First-principles data

When W2NbC2Si (Amm2, #38) is calculated with DFT (PBEsol) (remark: without LO-TO splitting), the highest optical phonon frequency at Γ is 638 cm-1.

When rubidium cesium arsenide (RbCs2As) (Fm-3m, #225) is calculated with PET-MAD-S 1.6 (machine-learned potential) (remark: without LO-TO splitting), the highest optical phonon frequency at Γ is 89 cm-1.

When Na3HF2 (P-3m1, #164) is calculated with DFT (PBEsol) (remark: without LO-TO splitting), the highest optical phonon frequency at Γ is 871 cm-1.

We ran r2SCAN meta-GGA on GaAl2BP4 (R3m, #160) (-1.2% biaxial strain in the (0001) plane) (remark: without LO-TO splitting) and found that its highest optical phonon frequency at Γ is 725 cm-1.

When MgHgSe2 (P-4m2) (+1.2% biaxial strain in the (001) plane) is calculated with PET-OMat-S (machine-learned potential) (remark: without LO-TO splitting), the highest optical phonon frequency at Γ is 263 cm-1.

When intermetallic MgZrNi2 (Fm-3m, #225) (+1.5% shear strain between [001] and [110]) is calculated with EAM (force field) (remark: without LO-TO splitting), the highest optical phonon frequency at Γ is 359 cm-1.

We ran r2SCAN meta-GGA on zirconium palladium silicide (Zr2PdSi2) (Immm, #71) (remark: without LO-TO splitting) and found that its highest optical phonon frequency at Γ is 434 cm-1.

When Hf2N2Se (P63/mmc, #194) (+1.5% biaxial strain in the (0001) plane, other dimensions held) is calculated with r2SCAN meta-GGA (remark: without LO-TO splitting), the highest optical phonon frequency at Γ is 648 cm-1.

We ran r2SCAN meta-GGA on Pd2In3 (P-3m1) (+2% uniaxial strain along [11-20], other dimensions held) (remark: doubtful: the k-mesh, or the interpolation on it, may be too coarse; without LO-TO splitting) and found that its highest optical phonon frequency at Γ is 171 cm-1.

When intermetallic V5Pt (Cmmm, #65) is calculated with HSE06 hybrid DFT (remark: without LO-TO splitting), the highest optical phonon frequency at Γ is 313 cm-1.

We ran r2SCAN meta-GGA on K2AgTlI4 (P2/m) (remark: without LO-TO splitting) and found that its highest optical phonon frequency at Γ is 137 cm-1.

When intermetallic NiSn4 (I4/mmm, #139) (+2.4% biaxial strain in the (001) plane, other dimensions held) is calculated with DFT (PBEsol) (remark: without LO-TO splitting), the highest optical phonon frequency at Γ is 157 cm-1.

We ran r2SCAN meta-GGA on barium niobium oxide (Ba2Nb2O7) (C2/m, #12) (at 16 GPa) (remark: without LO-TO splitting) and found that its highest optical phonon frequency at Γ is 854 cm-1.

When Cd2Zn2SSe3 (P3m1, #156) is calculated with DFT-LDA (remark: without LO-TO splitting), the highest optical phonon frequency at Γ is 321 cm-1.

When cadmium yttrium scandium nitride (CdY2ScN) (P4/mmm, #123) is calculated with PET-OMAD-S (machine-learned potential) (remark: without LO-TO splitting), the highest optical phonon frequency at Γ is 417 cm-1.

We ran DFT (PBEsol) on cesium rubidium sulfide (CsRbS) (F-43m, #216) (remark: without LO-TO splitting) and found that its highest optical phonon frequency at Γ is 140 cm-1.

We ran optPBE-vdW on intermetallic RbAu (Fm-3m, #225) (remark: without LO-TO splitting) and found that its highest optical phonon frequency at Γ is 68 cm-1.

We ran DFT (PBEsol) on AlB4N5 (I-4m2) (+2% uniaxial strain along [110]) (remark: without LO-TO splitting) and found that its highest optical phonon frequency at Γ is 1177 cm-1.

We ran r2SCAN meta-GGA on Ca3NF3 (Pm-3m, #221) (remark: without LO-TO splitting) and found that its highest optical phonon frequency at Γ is 382 cm-1.

When Sn2Ge2SSe3 (R3m, #160) (-0.75% uniaxial strain along [11-20]) is calculated with DFT (PBEsol) (remark: doubtful: it relaxed to a cell whose proportions differ from the given one's by over 8%; without LO-TO splitting), the highest optical phonon frequency at Γ is 219 cm-1.

When barium strontium hafnium oxide (BaSrHf2O6) (R3, #146) (at 10 GPa) is calculated with r2SCAN meta-GGA (remark: without LO-TO splitting), the highest optical phonon frequency at Γ is 725 cm-1.

When calcium aluminum arsenide (Ca3Al2As4) (C2/c, #15) (+2.4% biaxial strain in the (010) plane) is calculated with DFT (PBEsol) (remark: without LO-TO splitting), the highest optical phonon frequency at Γ is 353 cm-1.

We ran DFT (PBEsol) on intermetallic Ti4NiAg (P4/mmm, #123) (on the lattice of Ti4NiCu) (remark: without LO-TO splitting) and found that its highest optical phonon frequency at Γ is 347 cm-1.

When Tl3BiTe4 (I4/mmm) is calculated with PET-MAD-S 1.6 (machine-learned potential) (remark: without LO-TO splitting), the highest optical phonon frequency at Γ is 104 cm-1.

We ran PET-OMat-S (machine-learned potential) on hafnium vanadium boride (HfV3B8) (P6/mmm, #191) (remark: without LO-TO splitting) and found that its highest optical phonon frequency at Γ is 875 cm-1.

When CdHg3TeSSe2 (Amm2) is calculated with SevenNet-0 (machine-learned potential) (remark: without LO-TO splitting), the highest optical phonon frequency at Γ is 216 cm-1.

We ran PET-OMat-S (machine-learned potential) on manganese cobalt germanide (MnCo2Ge) (Fm-3m, #225) (remark: without LO-TO splitting) and found that its highest optical phonon frequency at Γ is 265 cm-1.

We ran DFT (PBEsol) on sodium manganese hydride (Na3MnH6) (R-3, #148) (-1.2% biaxial strain in the (11-20) plane) (remark: without LO-TO splitting) and found that its highest optical phonon frequency at Γ is 1814 cm-1.

We ran DFT (PBEsol) on NbRhAl2 (P4/mmm) (remark: without LO-TO splitting) and found that its highest optical phonon frequency at Γ is 379 cm-1.

When intermetallic HfTa (Fd-3m, #227) (on the lattice of HfW) is calculated with HSE06 hybrid DFT (remark: without LO-TO splitting), the highest optical phonon frequency at Γ is 160 cm-1.

When barium lanthanum palladium phosphide (BaLaPd2P2) (P-3m1, #164) (at 6 GPa) is calculated with r2SCAN meta-GGA (remark: without LO-TO splitting), the highest optical phonon frequency at Γ is 307 cm-1.

We ran PET-OMAD-S (machine-learned potential) on magnesium yttrium nitride (MgY3N) (Pm-3m, #221) (+1.5% biaxial strain in the (001) plane) (remark: without LO-TO splitting) and found that its highest optical phonon frequency at Γ is 368 cm-1.